When PtCaH6 (R-3m, no. 166) is calculated with r2SCAN, the shear modulus of elasticity is 27 GPa and the Young's modulus E is 68 GPa.